First-principles data

r2SCAN meta-GGA predicts that B on Al's site next to Zr on Al's site in wurtzite AlN in P63mc (charge +1) (remark: such values missed their lab check) has a N 1s EB(defective) − EB(pristine) in the initial-state picture for an atom 1.1 Å from the defect centre of 0.97 eV, a N 1s EB(defective) − EB(pristine) in the initial-state picture for an atom 2.2 Å from the defect centre of 0.91 eV, a N 1s EB(defective) − EB(pristine) in the initial-state picture for an atom 2.3 Å from the defect centre of 0.78 eV, an initial-state N 1s core-level binding-energy shift relative to the perfect crystal (single atom 2.6 Å from the defect center, lower value of the 2 inequivalent sites at that distance) of 0.76 eV, an initial-state N 1s core-level binding energy shift relative to the pristine crystal for an atom 2.6 Å from the defect center (higher value of 2 inequivalent site types at that distance) of 0.86 eV and a N 1s EB(defective) − EB(pristine) in the initial-state picture for an atom 3.0 Å from the defect centre of 0.75 eV.